DFT results

Q: What does DD-PBE0 on HSE06 geometries give for Re_Si in diamond cubic silicon (No. 227) (charge 0, spin 1/2, about D2d symmetry, nucleus: Si with 4 Si at 2.35 to 2.37 Å, 3.86 Å from the atom with the most spin, mean of 4 alike) (remark: a mean over unlike nuclei or directions)?
A: The ∫(ρ↑ − ρ↓) dV over the atom's Voronoi cell is 0.008 electrons.

Q: What does PBEsol on HSE06 geometries give for the V_Si–H_i pair in 3C-silicon carbide (3C polytype, charge -1, spin 1, about C3v symmetry, nucleus: Si with 4 C at 1.83 to 1.91 Å, 1.83 Å from the atom with the most spin, mean of 6 alike)?
A: The ∫(ρ↑ − ρ↓) dV over the atom's Voronoi cell is 0.013 electrons.

Task: estimate the DFT-HSE06 result for the As_Si–V_Si pair in quartz (silica) (No. 154) (charge 0, spin 1/2, about C1 symmetry, nucleus: Si with 4 O at 1.60 to 1.69 Å, 2.44 Å from the atom with the most spin).
Answer: ∫(ρ↑ − ρ↓) dV over the atom's Voronoi cell 0.005 electrons, site-projected net spin of s character (PAW sphere) -0.001 electrons and d contribution to the site's PAW-sphere spin magnetisation 0.003 electrons

Task: estimate the DD-PBE0 on HSE06 geometries result for Ti_Hf in monoclinic hafnium oxide (No. 14) (charge -1, spin 1/2, about C1 symmetry, nucleus: Hf with 7 O at 2.07 to 2.26 Å, 3.42 Å from the atom with the most spin).
Answer: ∫(ρ↑ − ρ↓) dV over the atom's Voronoi cell 0.002 electrons

Q: What does DD-PBE0 on HSE06 geometries give for interstitial Ta in beta-Si3N4 (P63/m) (charge +3, spin 1, about S6 symmetry, nucleus: Si with 4 N at 1.71 to 1.80 Å, 3.48 Å from the atom with the most spin, mean of 6 alike)?
A: The ∫(ρ↑ − ρ↓) dV over the atom's Voronoi cell is 0.005 electrons.